Calculated properties

Si(100)-(2×1), with one H on each dimer atom, etch step (*Ge)(*Si)(*SiH)SiF + HF(g) → (*Ge)(*Si)SiF2 + *SiH2 (HF breaking the Si-Si dimer bond; Ge in place of one of the site's Si neighbours), 1.18 nm² cell by RPBE//r2SCAN+rVV10 (remark: not checked against measurements) => adsorption energy before reaction (negative if bound) -0.06 eV, reaction energy (from the separated reactants to the product) -0.97 eV
amorphous SiO$_2$ with an OH coverage of 4.1 nm⁻², etch step (*O)2SiF(OH) + HCl(g) → (*O)2SiClF + H2O(g) (HCl replacing OH), initial bond lengths at one Si site: Si–F 1.59 Å, Si–O 1.59, 1.61, 1.63 Å, cell area 1.45 nm² by r2SCAN+rVV10 (remark: not checked against measurements; one patch of a glass that a learned potential made; one site of one small amorphous model; the reference surface relaxed to a lower form; the surface is metastable, as it has a lower form) => adsorption energy before reaction (negative if bound) -0.34 eV, reaction energy (from the separated reactants to the separated products) 0.30 eV, reaction energy (from the separated reactants to the adsorbed products, before desorption) -0.24 eV, desorption energy of the gaseous product 0.54 eV
otherwise H-terminated Si(001)-(2×1), reaction GeCl4(g) → GeCl3* + Cl* (dissociative adsorption) at neighbouring atoms of two dimers in one row (bare Ge and bare Ge), 2.36 nm² surface cell by HSE06-D3(BJ)//r2SCAN+rVV10 (remark: not checked against measurements) => adsorption energy before reaction (negative if bound) -0.52 eV, reaction energy (from the separated reactants to the product) -2.95 eV
otherwise H-terminated Si(001)-(2×1), reaction Si2H6(g) → SiH3* + SiH3* (dissociative adsorption; SiH3 goes to the Si atom and SiH3 to the C atom) at the two atoms of one dimer (bare Si and bare C), 2.36 nm² surface cell by r2SCAN+rVV10 (remark: not checked against measurements) => adsorption energy before reaction (negative if bound) -0.45 eV, reaction energy (from the separated reactants to the product) -2.61 eV
bare monoclinic HfO2(001), etch step *HfCl + HCl(g) → *HfCl-Cl + H (on 1 O) (HCl splitting its H-Cl bond; once the site has reacted with 1 HCl), 1.06 nm² cell by ωB97M-V//r2SCAN+rVV10 (remark: not checked against measurements; the surface is metastable, as it has a lower form) => adsorption energy before reaction (negative if bound) -0.30 eV, reaction energy (from the separated reactants to the product) -1.16 eV
amorphous InGaZnO4 with 6.9 OH per nm², reaction O-Ti(OiPr)3* + H2O → O-Ti(OH)(OiPr)2* + iPrOH (co-reactant's ligand exchange; following O-H* + Ti(OiPr)4 → O-Ti(OiPr)3* + iPrOH; the grafted Ti is bonded to one O and one OH of the surface), 1.16 nm² cell by HSE06-D3(BJ)//r2SCAN+rVV10 (remark: not checked against measurements; one patch of a glass that a learned potential made) => adsorption energy before reaction (negative if bound) -0.96 eV, reaction energy (from the separated reactants to the separated products) 0.10 eV, reaction energy (from the separated reactants to the separated products, at the best site found) 0.06 eV, reaction energy (from the separated reactants to the adsorbed products, before desorption) -0.50 eV, desorption energy of the gaseous product 0.60 eV
clean Ge(001)-2×1 with −3.0% in-plane biaxial strain, reaction Ge2H6(g) → GeH3* + GeH3* (dissociative adsorption; the two halves go to facing atoms of two dimer rows) at whichever two nearby dimer atoms give the lowest path (bare Ge and bare Ge), 2.41 nm² surface cell by rev-vdW-DF2//r2SCAN+rVV10 (remark: not checked against measurements) => adsorption energy before reaction (negative if bound) -0.49 eV, reaction energy (from the separated reactants to the product) -1.16 eV
bare β-Si3N4(10-10), etch step *NH + HBr(g) → Br (on 1 Si) + *NH-H (HBr splitting its H-Br bond; once the site has reacted with 1 HBr), 1.32 nm² cell by HSE06-D3(BJ)//r2SCAN+rVV10 (remark: not checked against measurements) => adsorption energy before reaction (negative if bound) -0.54 eV
bare anatase TiO2(001), etch step CH3F(g) → CH3 (on 1 O) + F (on 1 Ti) (CH3F breaking its C-F bond), 1.28 nm² cell by HSE06-D3(BJ)//r2SCAN+rVV10 (remark: not checked against measurements) => adsorption energy before reaction (negative if bound) -0.75 eV, reaction energy (from the separated reactants to the product) -2.64 eV
fluorinated m-ZrO$_2$($\bar{1}$11), F areal density 18.0 × 10¹⁴ cm⁻², ligand transfer F* + Hhfac → hfac* + HF, which hands hfac to a top Zr atom (originally bonded to 5 F and 3 O), 1.33 nm² surface cell by ωB97M-V//r2SCAN+rVV10 (remark: not checked against measurements; the starting site has a lower form; the surface is metastable, as it has a lower form) => adsorption energy before reaction (negative if bound) -0.76 eV, reaction energy (from the separated reactants to the separated products) -0.23 eV, reaction energy (from the separated reactants to the adsorbed products, before desorption) 0.30 eV
fluorinated α-Al2O3(0001), with 10.2 F per nm², ligand transfer F* + SiCl2(CH3)2 → Cl* + SiFCl(CH3)2, which hands Cl to a top Al atom (originally bonded to 2 O and 2 F), 1.37 nm² cell by r2SCAN+rVV10 (remark: not checked against measurements; the starting site has a lower form) => adsorption energy before reaction (negative if bound) -0.68 eV, reaction energy (from the separated reactants to the separated products) -0.27 eV, reaction energy (from the separated reactants to the adsorbed products, before desorption) -0.74 eV, desorption energy of the gaseous product 0.47 eV